First-principles data

LAK on r²SCAN geometries gives an O atom (bonded to 2 In and 1 Zn; 3.71 Å from the defect) at an O vacancy (charge 0; the missing O was bonded to 2 In and 1 Zn; nearest metals In at 1.7 Å, In at 2.0 Å, Zn at 2.6 Å, Ga at 3.4 Å and Ga at 3.7 Å) in amorphous InGaZnO4 (remark: such values missed their lab check; a learned potential made the glass) a quadrupole coupling C_Q of ¹⁷O of 4.62 MHz.